DFT results

[MACE-MPA-0 (machine-learned potential)] BaRh2B2 in I4/mmm, neutral point defect B(i), 25-atom cell, from the pure elements: defect formation enthalpy ΔH_f = 0.62 eV
[SevenNet-0 (machine-learned potential)] Pt5S3Se6Te in P3m1, neutral point defect Li(i), 45-atom cell, from the pure elements (remark: doubtful: it includes the strain energy of another functional's geometry): defect formation enthalpy ΔH_f = -1.46 eV
[DFT-PBEsol] Sr2LaNbN4 in Pmn21, neutral La interstitial, 32-atom cell, from the pure elements (remark: doubtful): defect formation enthalpy ΔH_f = 3.42 eV
[r2SCAN+SOC] Ti5Ta5W2 in C2/m, neutral point defect W(Ta) (site 3 of 3), 36-atom cell, from the pure elements (remark: doubtful: it includes the strain energy of another functional's geometry): defect formation enthalpy ΔH_f = -0.21 eV